Calculated properties

Within HSE06 hybrid DFT, Cs1 F6 Mg1 Pu1 (Imma, orthorhombic) is found to have a calculated least direct gap of 4.00 eV.